Calculated properties

Formula; Space group; Functional; Result
Ca3AuSb2; Pnma; r2SCAN+rVV10; "field gradient Vzz (Au) 27.0 ×10²¹ V/m²; field gradient's asymmetry (Au) 0.05; quadrupole coupling size (Au) 357 MHz; highest NQR line (Au) 179 MHz"
orthorhombic Ba4PtAg3; No. 25; DFT-r2SCAN; "field gradient Vzz (Pt) -12.9 ×10²¹ V/m²; field gradient's asymmetry (Pt) 0.67"
TaNbPt2; Cmmm; DFT-r2SCAN; "field gradient Vzz (Ta) 4.24 ×10²¹ V/m²; field gradient's asymmetry (Ta) 0.79; quadrupole coupling size (Ta) 325 MHz; highest NQR line (Ta) 64.9 MHz; field gradient's asymmetry (Nb) 0.36"
Pd8Au2Al; C2/m; DFT-r2SCAN; "field gradient Vzz (Au) -1.35 ×10²¹ V/m²; field gradient's asymmetry (Au) 0.91; quadrupole coupling size (Au) 17.8 MHz; highest NQR line (Au) 10.1 MHz"
orthorhombic FePt (iron platinum); No. 51; DFT-r2SCAN; "field gradient Vzz (Pt) -6.76 ×10²¹ V/m²; field gradient's asymmetry (Pt) 0.74"
Lu2PtSi; Amm2; DFT-r2SCAN; "field gradient Vzz (Pt) 33.7 ×10²¹ V/m²; field gradient's asymmetry (Pt) 0.05; field gradient's asymmetry (Si) 0.08"
orthorhombic SrPtGe2; No. 63; DFT-r2SCAN; "field gradient Vzz (Pt) -8.52 ×10²¹ V/m²; field gradient's asymmetry (Pt) 0.82"
orthorhombic NiCu2Au; No. 47; DFT-r2SCAN; "field gradient Vzz (Au) 13.5 ×10²¹ V/m²; field gradient's asymmetry (Au) 0.04; quadrupole coupling size (Au) 179 MHz; highest NQR line (Au) 89.5 MHz"
rhombohedral PuNCl; No. 166; r2SCAN+rVV10; "field gradient Vzz (N) -0.74 ×10²¹ V/m²; field gradient's asymmetry (N) 0.28; quadrupole coupling size (N) 0.366 MHz; highest NQR line (N) 0.300 MHz; field gradient Vzz (Cl) 2.49 ×10²¹ V/m²; field gradient's asymmetry (Cl) 0.25"
tetragonal PaRu2Au; No. 123; DFT-r2SCAN; "field gradient Vzz (Au) -9.82 ×10²¹ V/m²; field gradient's asymmetry (Au) 0.00"
Ir2ZnSi; P4/mmm; DFT-r2SCAN; field gradient Vzz (Si) -1.34 ×10²¹ V/m²
orthorhombic Fe5Ir; No. 65; DFT-r2SCAN; "field gradient Vzz (Ir) -1.90 ×10²¹ V/m²; field gradient's asymmetry (Ir) 0.61; quadrupole coupling size (Ir) 37.5 MHz; highest NQR line (Ir) 19.8 MHz"
NaOsO3; Pnma; DFT-r2SCAN; "field gradient Vzz (Os) -1.21 ×10²¹ V/m²; field gradient's asymmetry (Os) 0.80"
tetragonal Ti3Rh2Ir; No. 123; DFT-r2SCAN; "field gradient Vzz (Ir) -2.16 ×10²¹ V/m²; field gradient's asymmetry (Ir) 0.00; quadrupole coupling size (Ir) 42.6 MHz; highest NQR line (Ir) 21.3 MHz"
orthorhombic Y2Cu3Au; No. 69; DFT-r2SCAN; "field gradient Vzz (Au) 32.9 ×10²¹ V/m²; field gradient's asymmetry (Au) 0.05; quadrupole coupling size (Au) 436 MHz; highest NQR line (Au) 218 MHz"
tetragonal Pt5CdGe; No. 123; DFT-r2SCAN; "field gradient Vzz (Ge) 0.46 ×10²¹ V/m²; quadrupole coupling size (Ge) 2.16 MHz; highest NQR line (Ge) 0.360 MHz"
hexagonal CaPtGa; No. 194; DFT-r2SCAN; "field gradient Vzz (Pt) 25.7 ×10²¹ V/m²; field gradient's asymmetry (Pt) 0.00"
rhombohedral Pt3RhTe8; No. 166; r2SCAN+rVV10; "field gradient Vzz (Pt) 8.79 ×10²¹ V/m²; field gradient's asymmetry (Pt) 0.06"
triclinic K2AuSbBr6; No. 1; r2SCAN+rVV10; "field gradient Vzz (Au) -34.9 ×10²¹ V/m²; field gradient's asymmetry (Au) 0.23; quadrupole coupling size (Au) 461 MHz; highest NQR line (Au) 233 MHz"
monoclinic OsBr6F2; No. 14; r2SCAN+rVV10; "field gradient Vzz (Os) 7.16 ×10²¹ V/m²; field gradient's asymmetry (Os) 0.73; quadrupole coupling size (Os) 149 MHz; highest NQR line (Os) 80.8 MHz"
rhombohedral ScCoIr2Ga4; No. 166; DFT-r2SCAN; "field gradient Vzz (Ir) 1.17 ×10²¹ V/m²; field gradient's asymmetry (Ir) 0.53; quadrupole coupling size (Ir) 23.2 MHz; highest NQR line (Ir) 12.1 MHz"
tetragonal EuIr4B4; No. 86; DFT-r2SCAN; "field gradient Vzz (Ir) -11.3 ×10²¹ V/m²; field gradient's asymmetry (Ir) 0.82"
orthorhombic NaNiIrO4; No. 74; r2SCAN+U; "field gradient Vzz (Ir) -10.4 ×10²¹ V/m²; field gradient's asymmetry (Ir) 0.06; quadrupole coupling size (Ir) 204 MHz; highest NQR line (Ir) 102 MHz"
tetragonal Ba2Pt3AuGe4; No. 115; DFT-r2SCAN; "field gradient Vzz (Au) 9.89 ×10²¹ V/m²; field gradient's asymmetry (Au) 0.00"
rhombohedral Ba8Pd3Pt; No. 166; r2SCAN+rVV10; "field gradient Vzz (Pt) -3.13 ×10²¹ V/m²; field gradient's asymmetry (Pt) 0.00"
Ca12AgZn6; Im-3; DFT-r2SCAN; "field gradient Vzz (Ca) 1.38 ×10²¹ V/m²; field gradient's asymmetry (Ca) 0.77; quadrupole coupling size (Ca) 1.36 MHz; highest NQR line (Ca) 0.274 MHz; field gradient Vzz (Zn) 3.15 ×10²¹ V/m²"
Ni4PtZn5; P4/mmm; DFT-r2SCAN; "field gradient Vzz (Pt) 21.0 ×10²¹ V/m²; field gradient's asymmetry (Pt) 0.00"
Ba2Pt2Ge; C2/c; DFT-r2SCAN; "field gradient Vzz (Pt) 39.4 ×10²¹ V/m²; field gradient's asymmetry (Pt) 0.28"
Ba2Pt3AuSi4; P-4m2; DFT-r2SCAN; "field gradient Vzz (Au) 7.04 ×10²¹ V/m²; field gradient's asymmetry (Au) 0.00"
IrZn3; I4/mmm; DFT-r2SCAN; "field gradient Vzz (Ir) -3.12 ×10²¹ V/m²; field gradient's asymmetry (Ir) 0.00; quadrupole coupling size (Ir) 61.6 MHz; highest NQR line (Ir) 30.8 MHz"
trigonal Hf3IrZn2; No. 164; DFT-r2SCAN; "field gradient Vzz (Ir) 5.16 ×10²¹ V/m²; field gradient's asymmetry (Ir) 0.00; quadrupole coupling size (Ir) 102 MHz; highest NQR line (Ir) 50.9 MHz"
rhombohedral Cs3K2AuSb2; No. 166; r2SCAN+rVV10; "field gradient Vzz (Au) -52.9 ×10²¹ V/m²; field gradient's asymmetry (Au) 0.00"